We ran r2SCAN meta-GGA on a single quintuple layer of Al2SeTe2 in the α-In2Se3 type with Te-Al-Se-Al-Te atomic sheets from the bottom (relaxed from a polar seed structure with metal-anion tetrahedra below and octahedra above) (remark: not checked against measurements) and found that its lattice constant is 4.028 Å, its thickness between its outer atomic planes is 6.49 Å, its height of the middle anion above the metals' mean is 0.393 Å, its out-of-plane 2D polarization (positive upward) is -13.28 pC/m and its electrostatic potential step (vacuum above minus below) is -1.500 V.

We ran DFT-LDA on an antiparallel bilayer of H-WTe2 on GaS sliding from AbbA BaB to AbbA CbC stacking (site letters run upward, cations lowercase and anions uppercase, layers constrained to equal in-plane lattice constants) (remark: not checked against measurements) and found that its lattice constant is 3.503 Å, its change in the electrostatic potential step (vacuum above minus below) is -10.4 mV, its switchable 2D polarization (half the magnitude of the change in the vertical dipole per area) is 0.046 pC/m, its sliding barrier (out of AbbA BaB stacking) is 28.46 meV per unit cell, its sliding barrier per area (out of AbbA BaB stacking) is 2.678 meV/Å² and its sliding barrier (out of AbbA CbC stacking) is 5.21 meV per unit cell.

We ran optB86b-vdW on an antiparallel bilayer of MgCl2 sliding from AbC AcB to AbC BaC stacking (sites lettered from the bottom, anions in capitals) (remark: not checked against measurements) and found that its lattice constant (fixed at the lone layer's) is 3.626 Å, its change in the electrostatic potential step (vacuum above minus below) is 17.9 mV, its switchable 2D polarization (half the magnitude of the change in the vertical dipole per area) is 0.079 pC/m, its peak interlayer shear stress is 210 MPa, its 2D elastic constant C11 of one layer is 41.9 N/m and its 2D elastic constant C12 of one layer is 9.6 N/m.

When a SnSSe/ZrS2 van der Waals bilayer sliding from AbC AbC to AbC BcA stacking, upper SnSSe layer with S facing ZrS2, Se facing vacuum and Sn in between (site letters run upward, cations lowercase and anions uppercase, layers constrained to equal in-plane lattice constants) is calculated with optB86b-vdW (remark: not checked against measurements), the lattice constant is 3.700 Å, the change in the electrostatic potential step (vacuum above minus below) is -9.3 mV and the switchable 2D polarization (half the magnitude of the change in the vertical dipole per area) is 0.041 pC/m.

We ran rev-vdW-DF2 on a PtSSe/SnS2 van der Waals bilayer sliding from AbC AbC to AbC BcA stacking, upper PtSSe layer with S facing SnS2, Se facing vacuum and Pt in between (site letters run upward, cations lowercase and anions uppercase, layers constrained to equal in-plane lattice constants) (remark: not checked against measurements) and found that its lattice constant is 3.651 Å, its change in the electrostatic potential step (vacuum above minus below) is 111.6 mV and its switchable 2D polarization (half the magnitude of the change in the vertical dipole per area) is 0.494 pC/m.

We ran DFT-LDA on a bilayer of WSSe (S-W-Se from the bottom) on WSSe (Se-W-S from the bottom) sliding from AbA BcB to AbA CaC stacking (under a vertical pressure of 2 GPa, sites lettered from the bottom, anions in capitals) (remark: not checked against measurements) and found that its lattice constant (fixed at the lone layer's) is 3.191 Å, its change in the electrostatic potential step (vacuum above minus below) is 260.1 mV, its switchable 2D polarization (half the magnitude of the change in the vertical dipole per area) is 1.152 pC/m, its sliding barrier is 33.28 meV per unit cell, its sliding barrier per area is 3.774 meV/Å² and its peak interlayer shear stress is 1038 MPa.

When a parallel bilayer of H-WTe2 on HfS2 sliding from AbC AbA to AbC BcB stacking (site letters run upward, cations lowercase and anions uppercase, layers constrained to equal in-plane lattice constants) is calculated with r2SCAN+rVV10 (remark: not checked against measurements), the lattice constant is 3.582 Å, the biaxial strain of the HfS2 layer is -1.23 % and the biaxial strain of the H-WTe2 layer is 1.18 %.

When a bilayer of PtSSe (Se-Pt-S from the bottom) on PtSSe (S-Pt-Se from the bottom) sliding from AbC AbC to AbC BcA stacking (atomic planes listed from the bottom, A/B/C for anions and a/b/c for cations) is calculated with DFT-LDA (remark: not checked against measurements), the lattice constant (fixed at the lone layer's) is 3.596 Å, the sliding barrier (out of AbC AbC stacking) is 50.06 meV per unit cell, the sliding barrier per area (out of AbC AbC stacking) is 4.470 meV/Å², the sliding barrier (out of AbC BcA stacking) is 11.77 meV per unit cell and the peak interlayer shear stress (out of AbC AbC stacking) is 1173 MPa.

We ran DFT-LDA on a bilayer of WSiGeN4 (N-Si-N-W-N-Ge-N from the bottom) on WSi2N4 sliding from AbBcBbA BaAcAaB to AbBcBbA CbBaBbC stacking (site letters run upward, cations lowercase and anions uppercase, layers constrained to equal in-plane lattice constants) (remark: not checked against measurements) and found that its lattice constant is 2.908 Å, its change in the electrostatic potential step (vacuum above minus below) is -0.1 mV, its switchable 2D polarization (half the magnitude of the change in the vertical dipole per area) is 0.001 pC/m, its sliding barrier (out of AbBcBbA BaAcAaB stacking) is 45.59 meV per unit cell, its sliding barrier per area (out of AbBcBbA BaAcAaB stacking) is 6.226 meV/Å² and its sliding barrier (out of AbBcBbA CbBaBbC stacking) is 0.19 meV per unit cell.